DFT results

Task: estimate the r2SCAN result for the neutral C self-interstitial in B1 C4 K1 N4 in I4₁/a (cell size N_atoms = 40).
Answer: maximum host-atom displacement Δr_max 1.558 Å